First-principles data

Al1 Pd8 (001) surface (space group I4/mmm), thickness t = 7.7 Å
functional: r²SCAN+D3(BJ)-ATM+SOC
N(E) within ~0.2 eV of EF: 1.119 states/eV per atom

Zr2PdGe2 (space group C2/m), neutral Zr vacancy (15-fold site), 30-atom cell, from the pure elements
functional: r²SCAN+D3(BJ)
defect formation energy: 3.79 eV

Mn3 Se6 V1 (space group R3), Co replacing Mn (site 2 of 3), 1 out of 9
functional: HSE06 hybrid DFT
remark: not the ground state
total spin moment per cell: 38.09 μ_B
largest local spin magnetic moment μ_spin: 4.049 μ_B

B1 Mg2 (11-20) surface (space group P-3m1), thickness t = 6.3 Å
functional: PET-MAD-S 1.6 (machine-learned potential)
surface energy: 1.20 J/m²

C2 F6 Mg1 O6 S2 (space group R-3)
functional: rVV10
compression modulus: 16 GPa

Mg1 Pb3 S2 Se2 (space group R3m), Ge replacing Pb (next to 6 S), 1 out of 12
functional: PET-MAD-S 1.6 (machine-learned potential)
substitution energy: 1.13 eV

Au1 Ca2 Ga1 (space group P4/mmm)
functional: r2SCAN meta-GGA
a: 3.595 Å
c-axis length: 7.421 Å

Hf2 O6 Ti1 (001) surface (space group P4_2/mnm), thickness t = 9.4 Å
functional: DFT (PBEsol)
surface energy: 1.87 J/m²

Cd2 Mg1 Te3 (space group Cmc2_1)
functional: sX-LDA
calculated energy band gap: 1.68 eV

Bi1 O8 Sb1 Sc2 (010) surface (space group Cmmm), thickness t = 10.4 Å
functional: HSE06 hybrid DFT
calculated energy band gap: 2.24 eV

Ag1 F1 (space group P6_3/mmc)
functional: optPBE-vdW
N(E) within ~0.4 eV of EF: 0.555 states/eV per atom

Cd3 S3 Te2 Zn2 (space group Cm)
functional: vdW-DF2
conduction-band effective mass: 0.07 m_0

Hg3 Te7 Zn4 (space group P1), Al replacing Hg (site 1 of 3), 1 out of 6
functional: HSE06 hybrid DFT
calculated energy separation between the highest filled and lowest empty states: 0.000 eV

Ga8 N3 P3 Sb2 (space group Pm), neutral native N interstitial, 32-atom simulation cell, with respect to the elemental phases
functional: r2SCAN meta-GGA
remark: doubtful: it includes the strain energy of another functional's geometry
defect formation energy: 1.24 eV

Li3NbO4 (space group Pmn21), (110) surface, 8.5 Å film
functional: HSE06 hybrid DFT
calculated minimum direct band gap: 6.654 eV

double perovskite MgLa2IrO6 (010) surface, thickness t = 5.6 Å
functional: r2SCAN meta-GGA
net spin moment: 0.10 μB per atom